[r2SCAN] La3PtIn (C2/m): calculated band gap with SOC = 0.00 eV
[r2SCAN] Cu2In2O5 (Pna21): bulk modulus K = 145 GPa
[r2SCAN] K3Cr2VSe6 (C2/m): enthalpy of formation = -1.14 eV per atom
[r2SCAN] Ba2LaHfO6 (C2/m, monoclinic): electronic DOS at the Fermi energy = 0.65 per eV per atom
[r2SCAN+U+rVV10 shifted to the HSE06 gap] Cs2LiVCl6 (P-3m1, trigonal): RI (long-wavelength limit) = 1.75, ε_inf = 3.05, n(589 nm) = 1.78, zero-frequency electronic birefringence Δn(0) = 0.018, 589 nm birefringence = 0.022, Abbe number Vd = 32
[r2SCAN] NaAcMo2O8 (I-4, tetragonal): main component Vzz of the EFG tensor at Na = -0.33 ×10²¹ V/m², quadrupole asymmetry parameter for sodium = 0.00, magnitude of the Na quadrupole coupling constant = 0.819 MHz, highest pure quadrupole resonance frequency of sodium = 0.409 MHz, main component Vzz of the EFG tensor at Ac = -17.2 ×10²¹ V/m², quadrupole asymmetry parameter for actinium = 0.00
[r2SCAN+rVV10] GdHICl (P6_3mc, hexagonal): net magnetization = 0.00 Bohr magnetons per atom
[r2SCAN] LaFeBC (P4/nmm): worst-axis ρ0λ = 88.6 ×10⁻¹⁶ Ω m²